DFT results

CaPdZn6 in P4/mmm was studied in PBEsol, where its volume equals 18 Å3/atom.
K2BaO2 in P-3m1 was studied in vdW-DF-cx (remark: without LO-TO splitting), where its highest optical phonon frequency at Γ equals 343 cm^-1.
In2GaP3 in I-4m2 (at 4 GPa) was studied in PBEsol on HSE06 bands + spin-orbit coupling, where its directionally averaged electron mobility at 300 K equals 2473 cm²/(V s), its basal-plane electron mobility at 300 K equals 2610 cm²/(V s), its c-axis electron mobility at 300 K equals 2197 cm²/(V s), its hole mobility at 300 K averaged over x, y and z equals 307.3 cm²/(V s), its 300 K ab-plane hole mobility μ_h equals 321.0 cm²/(V s) and its μ_h (∥ c, 300 K) equals 279.8 cm²/(V s).
Within MACE-MPA-0+D3(BJ) (machine-learned potential), In2LuAlSe6 in R3 is found to have a volume of 24 Å3/atom.
Al3PAsSb in Cm was studied in B3LYP, where its calculated energy band gap equals 2.2 eV.
LaPtIn3 in I4mm was studied in MACE-MPA-0 (machine-learned potential), where its stiffness matrix element C44 equals 24.63 GPa, its ν_H equals 0.362, its longitudinal sound velocity v_l (polycrystalline) equals 3.298 km/s, its transverse wave speed c_T in a polycrystalline solid equals 1.533 km/s and its Debye temperature from elastic wave velocities equals 175.3 K.
Within MACE-MPA-0 (machine-learned potential), RePd8 in I4/mmm is found to have a lowest ω_opt(Γ) (< 0 if imaginary) of 87.14 cm^-1.
Within vdW-DF-cx, CdAgPt2In2 in P-4m2 is found to have a volume of 21 Å3/atom.
SnSi7 in I-42m was studied in HSE03, where its calculated min. direct gap equals 1.032 eV.
InBiO4 in Cmmm was studied in PET-OMAD-S (machine-learned potential), where its lowest ω_opt(Γ) (< 0 if imaginary) equals -37.72 cm^-1.
Within HSE06, Y3Fe2Mg in P4/mmm (remark: doubtful: it relaxed to a cell whose proportions differ from the given one's by over 8%) is found to have a calculated energy band gap of 0.0 eV.
VMoGe4 in C2/m was studied in r2SCAN, where its formation energy equals -0.1 eV/atom.
CaPdAl6 in P4/mmm (-0.8% biaxial strain in the (001) plane) was studied in HSE06, where its calculated energy band gap equals 0.0 eV.
SrBiSe3 in C2/m was studied in PET-OMat-S (machine-learned potential), where its polycrystalline shear modulus in the Voigt-Reuss-Hill approximation equals 5.47 GPa, its VRH-averaged elastic modulus E equals 15.04 GPa, its ν_H equals 0.375, its longitudinal sound velocity v_l (polycrystalline) equals 2.321 km/s, its transverse wave speed c_T in a polycrystalline solid equals 1.038 km/s and its Debye temperature from elastic wave velocities equals 106.7 K.
Within PBEsol, Ta2Mo3Ni in R-3m (on the lattice of Ta2V3Ni) is found to have a ρ_ab (phonon-limited, 300 K) of 43.61 μΩ-cm, a phonon-limited resistivity along the c axis at 300 K of 48.64 μΩ-cm, a λ_ep of 0.836 and an electron MFP at 300 K of 2.194 nm.
Within SCAN, CdSnSe2 in P4/mmm is found to have an electronic density of states near the Fermi level (within about 0.2 eV) of 0.161 states/eV per atom and a mean magnitude of the group velocity on the Fermi surface of 7.842 10⁵ m/s.
Sb3GaSe4Te2 in Cm was studied in LDA, where its calculated energy band gap equals 0.3 eV.
In3AlP2Sb2 in Cmm2 was studied in r2SCAN, where its formation energy equals -0.3 eV/atom.
Within r2SCAN, diamond (C) is found to have a mean electronic dielectric constant ε_∞ of 5.779, a zero-frequency electronic refractive index (directional average) of 2.404 and a double refraction (n_e − n_o) of 0.000. Experimentally, C (Fd-3m) has an electronic permittivity of 5.66 (diamond, square of optical refractive index) and a refractive index of 2.42 (diamond, at 514.5 nm). Experimentally, C (graphite, P63/mmc) has a size of the birefringence of 0.5 (single crystal).
Within r2SCAN, CdMg4SSe4 in I-4m2 is found to have an ε_s of 7.
Within r2SCAN+D4, InAlPAs in P3m1 (+1.5% shear strain between [1-100] and [0001]) is found to have a mean electronic dielectric constant ε_∞ of 8.890 and a zero-frequency electronic refractive index (directional average) of 2.982.
ScCuS2 in R3m was studied in r2SCAN (remark: without LO-TO splitting), where its highest optical phonon frequency at Γ equals 388 cm^-1.
Within v2-sregTM, Nb2CrFe in Fm-3m (remark: doubtful) is found to have a mean magnitude of the group velocity on the Fermi surface of 2.959 10⁵ m/s.
hcp Fe (+2.25% shear strain between [0001] and [1-100]) was studied in HSE06 (remark: without LO-TO splitting), where its highest optical phonon frequency at Γ equals 343 cm^-1.